- low-density a-InGaZnO4 (ρ = 5.24 g/cm³), In atom (bonded to 4 O; 3.15 Å from the defect) at an O vacancy (charge 0; the missing O was bonded to 2 In, 1 Ga and 1 Zn; nearest metals Ga at 1.6 Å, Zn at 1.7 Å, In at 2.5 Å, In at 3.2 Å and Ga at 3.8 Å): LAK on r²SCAN geometries (remark: such values missed their lab check, which had only other elements; a learned potential made the glass) C_Q (e²qQ/h) of ¹¹⁵In -297 MHz